We ran DFT-PBEsol on trigonal BaBr$_{6}$Cs$_{2}$Mn (P$\bar{3}$m1) (using the Cs$_{2}$SrMnBr$_{6}$ cell parameters) and found that its minimum optical phonon frequency ω$_{min}$ at the Γ point (imaginary modes negative) is 16.32 cm⁻¹.

When Si5C (I-4m2) is calculated with DFT (r2SCAN), the a-axis length is 3.579 angstrom, the unit cell dimension c is 15.42 angstrom, the mass per unit volume is 2.563 g/cm^3 and the average nearest-neighbour interatomic distance is 2.167 angstrom.

We ran SG4 on hexagonal Os$_{7}$Re (P$\bar{6}$m2) and found that its mean atomic volume is 14.0 Å^3/atom.

We ran OFR2 on C49 Si$_{2}$Ti (Cmcm) (under biaxial strain of +2% in the (100) plane, other dimensions fixed) and found that its density of states within about 0.2 eV of the Fermi energy is 0.267 states/eV per atom, its E$_{strain}$ is 10.01 meV per atom and its average of the two in-plane principal stresses (tension taken as positive) is 5.765 GPa.

We ran DFT-PBEsol on trigonal BaF$_{6}$KLa (P3) and found that its mean high-frequency relative permittivity is 2.553, its static refractive index n(0) averaged over directions is 1.598, its linear birefringence (e-ray index minus o-ray index) is 0.020 and its minimum optical phonon frequency ω$_{min}$ at the Γ point (imaginary modes negative) is 16.92 cm⁻¹.

We ran hybrid DFT (HSE06) on tetragonal AlCGaY$_{2}$ (P4/mmm) and found that its ΔH$_{f}$ is -0.55 eV per atom.

We ran DFT (r2SCAN) on rhombohedral Ga$_{2}$Mg (R32) (remark: doubtful) and found that its free-carrier plasma energy in the ab plane is 9.168 eV and its product of resistivity and electron mean free path in the ab plane is 8.031 10⁻¹⁶ Ω m².

We ran HSE12s on monoclinic CGe$_{4}$Si$_{2}$Sn (Pm) and found that its calculated energy band gap is 0.00 eV.